Calculated properties

Crystal  Space group  Functional  Result
elpasolite Cs<sub>2</sub>NaYbBr<sub>6</sub>  -  r2SCAN+rVV10  electron band mass 39.00 mₑ
Cm6OsBr10  P-1  r2SCAN+rVV10  nearest-neighbour distance d(Cm–Os) 2.69 Å; nearest-neighbour distance d(Cm–Br) 2.86 Å
Pd1 S4 Sb2  #14  r2SCAN+rVV10 shifted to the HSE06 gap  n(0) 3.20; ε<sub>inf</sub> 10.2; 589 nm refractive index 3.93; optical birefringence (λ → ∞) 0.417; birefringence (λ = 589 nm) 0.873; photon energy at which the direct absorption coefficient reaches 1 μm⁻¹ 1.69 eV
As1 Cl6 Cu1 Fr2  #225  r2SCAN+rVV10  electron effective mass m<sub>n</sub>* (density of states) 0.90 mₑ; CB effective density of states at room temperature 2.1e+19 cm^-3; gap to the next-higher conduction band 2.03 eV; effective mass of holes 0.49 mₑ; hole DOS mass m<sub>dh</sub> 1.4 mₑ; effective valence band density of states (300 K) 4e+19 cm^-3
Al12 Ca1 Ni6  #166  r²SCAN  ε<sub>1</sub> at 633 nm -0.62; dielectric loss factor ε″ at 633 nm wavelength 33
V6MoAl  Amm2  r²SCAN  shear modulus of elasticity 50.7 GPa; elastic modulus (E) 140 GPa; Poisson's ratio (μ) 0.38; mass density 6.49 g/cm3; inverse volume compressibility 192 GPa; universal anisotropy index A^U 0.99
Zr6AgAl  I4/mmm  r²SCAN  formation energy per atom -0.10 eV/atom
La2WO6  P21/c  r²SCAN  stiffness coefficient c<sub>11</sub> 131 GPa; stiffness coefficient c<sub>12</sub> 74.9 GPa; stiffness coefficient c<sub>13</sub> 29.8 GPa; stiffness coefficient c<sub>22</sub> 163 GPa; stiffness coefficient c<sub>23</sub> 70.8 GPa; stiffness coefficient c<sub>33</sub> 69.1 GPa